- gas-phase dissociative ionization e⁻ + Rh(MeCp)(C4H6) → Rh(MeCp)⁺ + 1,3-C4H6 + 2 e⁻, ligand: butadiene: B2GP-PLYP-D3(BJ)//ωB97X-D3(BJ) (remark: not checked against measurements) 0 K thermochemical threshold energy 10.00 eV
- gas-phase dissociative ionization e⁻ + GaEt2Cl → GaEtCl⁺ + C2H5 + 2 e⁻: PBE0-D3(BJ)//ωB97X-D3(BJ) (remark: not checked against measurements) 0 K thermochemical threshold energy 9.68 eV
- gas-phase dissociative electron attachment e⁻ + BMe2Br → BMeBr⁻ + CH3: CCSD(T)//ωB97X-D3(BJ) (remark: not checked against measurements) 0 K thermochemical threshold energy 3.54 eV
- gas-phase dissociative electron attachment e⁻ + Se(tBu)Cl → Se(tBu) + Cl⁻: r²SCAN-D4//ωB97X-D3(BJ) (remark: not checked against measurements) 0 K thermochemical threshold energy -0.80 eV
- gas-phase dissociative electron attachment e⁻ + GeMe2(NH2) → GeMe2⁻ + NH2: B2GP-PLYP-D3(BJ)//ωB97X-D3(BJ) (remark: not checked against measurements) 0 K thermochemical threshold energy 2.05 eV
- gas-phase dissociative ionization e⁻ + GeMe(NH2) → Ge(NH2)⁺ + CH3 + 2 e⁻: CCSD(T)//ωB97X-D3(BJ) (remark: not checked against measurements) 0 K thermochemical threshold energy 9.59 eV
- SiHF + Cl⁻ channel of DEA to gaseous SiHFCl: r²SCAN-D4//ωB97X-D3(BJ) (remark: not checked against measurements) 0 K thermochemical threshold energy 0.18 eV
- gas-phase dissociative ionization e⁻ + ZnHEt → ZnH + C2H5⁺ + 2 e⁻: CCSD(T)//ωB97X-D3(BJ) (remark: not checked against measurements) 0 K thermochemical threshold energy 11.10 eV
- the gas-phase dissociative ionization e⁻ + WF3Cl → WF2Cl⁺ + F + 2 e⁻: CCSD(T)//ωB97X-D3(BJ) (remark: not checked against measurements; a ground state's spin is unsure) 0 K thermochemical threshold energy 13.56 eV
- gas-phase dissociative ionization e⁻ + ZnHMe → ZnMe⁺ + H + 2 e⁻: CCSD(T)//ωB97X-D3(BJ) (remark: not checked against measurements) 0 K thermochemical threshold energy 10.64 eV
- the gas-phase dissociative electron attachment e⁻ + dmap → (CH3)2NCH2CHO + CH3⁻, parent molecule: 1-dimethylamino-2-propoxyl radical: ωB97M-V//ωB97X-D3(BJ) (remark: not checked against measurements) 0 K thermochemical threshold energy 0.39 eV
- H⁻ formation from gaseous CoHCl2 by electron-induced ion-pair dissociation, leaving CoCl2⁺: ωB97M-V//ωB97X-D3(BJ) (remark: not checked against measurements) 0 K thermochemical threshold energy 11.15 eV
- the gas-phase dissociative ionization e⁻ + NiCl2(cod) → NiCl(cod) + Cl⁺ + 2 e⁻, cod: 1,5-cyclooctadiene: B2GP-PLYP-D3(BJ)//ωB97X-D3(BJ) (remark: not checked against measurements; the double hybrid and the other functionals disagree) 0 K thermochemical threshold energy 14.93 eV
- gas-phase dissociative ionization e⁻ + SnCl2(thf) → SnCl2 + THF⁺ + 2 e⁻, thf: tetrahydrofuran: PBE0-D3(BJ)//ωB97X-D3(BJ) (remark: not checked against measurements) 0 K thermochemical threshold energy 9.89 eV
- the gas-phase dissociative electron attachment e⁻ + AlCl(OiPr) → AlCl⁻ + OiPr: PBE0-D3(BJ)//ωB97X-D3(BJ) (remark: not checked against measurements) 0 K thermochemical threshold energy 2.57 eV
- H⁻ formation from gaseous C2H6 by electron-induced ion-pair dissociation, leaving C2H5⁺, parent molecule: ethane: ωB97M-V//ωB97X-D3(BJ) (remark: not checked against measurements) 0 K thermochemical threshold energy 11.50 eV
- gas-phase ion-pair formation e⁻ + MoCp2(OH) → MoCp(OH)⁺ + Cp⁻ + e⁻: r²SCAN-D4//ωB97X-D3(BJ) (remark: not checked against measurements) 0 K thermochemical threshold energy 7.46 eV
- the gas-phase dissociative electron attachment e⁻ + Ge(allyl)Cl3 → GeCl3 + allyl⁻: B2GP-PLYP-D3(BJ)//ωB97X-D3(BJ) (remark: not checked against measurements) 0 K thermochemical threshold energy 2.28 eV
- gas-phase ion-pair formation e⁻ + BMe2(OH) → BMe2⁺ + OH⁻ + e⁻: ωB97M-V//ωB97X-D3(BJ) (remark: not checked against measurements) 0 K thermochemical threshold energy 10.59 eV
- gas-phase DEA channel BCl(NH2)2 + e⁻ → BCl(NH2)⁻ + NH2: PBE0-D3(BJ)//ωB97X-D3(BJ) (remark: not checked against measurements) 0 K thermochemical threshold energy 4.87 eV
- gas-phase EI fragmentation SiH2F + e⁻ → [SiH2]⁺ + F + 2e⁻: CCSD(T)//ωB97X-D3(BJ) (remark: not checked against measurements) 0 K thermochemical threshold energy 14.47 eV
- the gas-phase dissociative ionization e⁻ + CBrI2 → CBrI + I⁺ + 2 e⁻: ωB97M-V//ωB97X-D3(BJ) (remark: not checked against measurements) 0 K thermochemical threshold energy 12.09 eV
- gas-phase dissociative ionization e⁻ + AlMe(PH3) → AlMe⁺ + PH3 + 2 e⁻: B2GP-PLYP-D3(BJ)//ωB97X-D3(BJ) (remark: not checked against measurements) 0 K thermochemical threshold energy 7.80 eV
- O⁻ formation from gaseous OsO3 by electron-induced ion-pair dissociation, leaving OsO2⁺: B2GP-PLYP-D3(BJ)//ωB97X-D3(BJ) (remark: not checked against measurements) 0 K thermochemical threshold energy 14.80 eV
- gas-phase dissociative electron attachment e⁻ + Si(CH2SiMe3)Cl3 → SiCl3⁻ + CH2SiMe3: r²SCAN-D4//ωB97X-D3(BJ) (remark: not checked against measurements) 0 K thermochemical threshold energy 1.02 eV
- gas-phase ion-pair formation e⁻ + AlBr3(OMe2) → AlBr2(OMe2)⁺ + Br⁻ + e⁻: r²SCAN-D4//ωB97X-D3(BJ) (remark: not checked against measurements) 0 K thermochemical threshold energy 7.09 eV
- gas-phase dissociative ionization e⁻ + Zr(OMe)4(CO) → Zr(OMe)3(CO)⁺ + OCH3 + 2 e⁻: B2GP-PLYP-D3(BJ)//ωB97X-D3(BJ) (remark: not checked against measurements) 0 K thermochemical threshold energy 9.80 eV
- gas-phase ion-pair formation e⁻ + HfCp2(OH)2 → HfCp2(OH)⁺ + OH⁻ + e⁻: B2GP-PLYP-D3(BJ)//ωB97X-D3(BJ) (remark: not checked against measurements) 0 K thermochemical threshold energy 8.59 eV
- dissociative (e,2e) reaction of gas-phase RuOF leading to neutral RuO and the F⁺ ion: r²SCAN-D4//ωB97X-D3(BJ) (remark: not checked against measurements; a ground state's spin is unsure) 0 K thermochemical threshold energy 22.02 eV
- gas-phase dissociative ionization e⁻ + TiF4(thf) → TiF4⁺ + THF + 2 e⁻, thf: tetrahydrofuran: r²SCAN-D4//ωB97X-D3(BJ) (remark: not checked against measurements) 0 K thermochemical threshold energy 15.05 eV
- the gas-phase dissociative ionization e⁻ + Sn(vinyl)4 → Sn(vinyl)3 + C2H3⁺ + 2 e⁻: r²SCAN-D4//ωB97X-D3(BJ) (remark: not checked against measurements) 0 K thermochemical threshold energy 11.67 eV
- gas-phase dissociative electron attachment e⁻ + AuMe(PMe3) → Au(PMe3) + CH3⁻: PBE0-D3(BJ)//ωB97X-D3(BJ) (remark: not checked against measurements) 0 K thermochemical threshold energy 3.26 eV